According to r²SCAN, YCoGe [P-62m] (remark: the magnetic order is undecided) has a net magnetization of 0.00 μ_B/atom. At the r²SCAN level, NbGa4 [Im-3m, No. 229] shows a net magnetization of 0.11 μ_B/atom. At the r2SCAN+rVV10 level, CrIr2O7 [P21, No. 4] (remark: the magnetic order is undecided) shows a net magnetization of 0.08 μ_B/atom. At the r²SCAN level, K8Os3TaNb4O24 [P4/mmm, No. 123] shows a net magnetization of 0.00 μ_B/atom.